Calculated properties

Q: What does r2SCAN with spin-orbit coupling give for orthorhombic Na2AgBi2 (Amm2)?
A: The average band spin splitting at the Fermi energy calculated with r2SCAN is 68 meV.

Q: What does r2SCAN with spin-orbit coupling give for NbMoSe4 (Pm)?
A: The average band spin splitting at the Fermi energy calculated with r2SCAN is 86 meV.

Task: estimate the r2SCAN with spin-orbit coupling result for Au3TlBi2 (P-6m2).
Answer: average band spin splitting at the Fermi energy calculated with r2SCAN 150 meV

Q: What does r2SCAN with spin-orbit coupling give for tetragonal YPtSi (I4_1md)?
A: The average band spin splitting at the Fermi energy calculated with r2SCAN is 152 meV.

Q: What does r2SCAN with spin-orbit coupling give for rhombohedral PbPtSe (R3)?
A: The average band spin splitting at the Fermi energy calculated with r2SCAN is 95 meV.